Simulation summary

| formula | symmetry | method | result |
|---|---|---|---|
| hexagonal NdPdAs | P63/mmc | r2SCAN | resistivity times mean free path along worst axis 111 ×10⁻¹⁶ Ω m² |
| Pt6AgSn | P4/mmm | r2SCAN | states at Fermi level with spin-orbit coupling 1.01 per eV per atom |
| MnPdS2 | R-3m | r2SCAN | nearest neighbours (Pd–S) 2.27 Å; nearest neighbours (Mn–S) 2.36 Å |
| monoclinic La4BiTe2Se | P2/m | r²SCAN+rVV10 | plasma frequency 3.14 eV; rms Fermi velocity 4.95 ×10⁵ m/s; resistivity times mean free path 26.0 ×10⁻¹⁶ Ω m²; lowest plasma frequency 2.80 eV; highest plasma frequency 3.36 eV; resistivity times mean free path along best axis 22.9 ×10⁻¹⁶ Ω m² |
| orthorhombic LuCuS2 | Pnma | r²SCAN with spin–orbit coupling | valence spin splitting 0.00 meV; valence spin splitting coefficient α 0.00 eV Å; conduction spin splitting 0.00 meV; conduction spin splitting coefficient α 0.00 eV Å |
| trigonal Cs2AgAcI6 | P-3m1 | r²SCAN+rVV10 | volume 45.3 Å³ per atom |
| orthorhombic Ba2PtCuAl4 | Amm2 | r2SCAN | mean Bader basin volume (Ba) 29.1 Å³; mean Bader basin volume (Pt) 38.6 Å³; mean Bader basin volume (Cu) 27.0 Å³; mean Bader basin volume (Al) 17.2 Å³ |
| tetragonal Pd5SnBi | P4/mmm | r2SCAN | formation energy -0.33 eV per atom |
| hexagonal Y3Ni11Ge4 | P63/mmc | r2SCAN | mean Bader basin volume (Y) 13.8 Å³; mean Bader basin volume (Ni) 13.2 Å³; mean Bader basin volume (Ge) 16.1 Å³ |
| CePdI6 | P-31m | r²SCAN+rVV10 | energy above hull 86 meV/atom; cohesive energy 3.04 eV/atom; density 5.34 g/cm³; formation energy with spin-orbit coupling -0.848 eV/atom |
| trigonal SnGeSiO6 | P312 | r2SCAN | mean electron effective mass 0.29 electron masses |
| orthorhombic Cu5As | Cmme | r2SCAN | electrons per atom (filled shells, Cu 3d) 9.8; band centre from the Fermi level (filled shells, Cu 3d) -3.28 eV; electrons per atom (filled shells, As 4s) 1.8; band centre from the Fermi level (filled shells, As 4s) -11.65 eV; electrons per atom (filled shells, As 4p) 4.1; band centre from the Fermi level (filled shells, As 4p) -4.88 eV |